First-principles data

Q: What does r2SCAN give for the (11-20) face of hexagonal CsTi2TaS6 in #193?
A: The surface energy per unit area is 0.36 J m⁻².

Q: What does r2SCAN give for the (001) face of tetragonal TaSiAs in #129 (remark: on (001), next to As)?
A: The H2 dissociation barrier starting from the gas-phase molecule at the r2SCAN level is 1.22 eV, the E_TS for H2 dissociation in r2SCAN is 1.22 eV and the r2SCAN energy of H2 fragments coadsorbed on neighboring sites is 0.53 eV.

Task: estimate the r2SCAN+rVV10 result for Ag4WS5 in I-4.
Answer: mean atomic volume 22.0 Å3/atom

Task: estimate the r2SCAN result for a dilute Cu solute in WRe7 in Fm-3m.
Answer: solution enthalpy ΔH_sol of copper 0.66 eV, enthalpy of dissolution per Cu atom at saturation 0.66 eV, misfit volume of Cu -2.6 Å³ and excess of the dissolution enthalpy at saturation over its element-referenced value 0.00 eV